Simulation summary

We ran r2SCAN on a vacant nitrogen site complexed with beryllium at the aluminum position in w-aluminum nitride (Cs-symmetric defect, net charge +1) and found that its mean Be–N distance (defect Be to 3 N neighbours) is 1.709 angstrom and its net spin magnetic moment is 1 Bohr magnetons.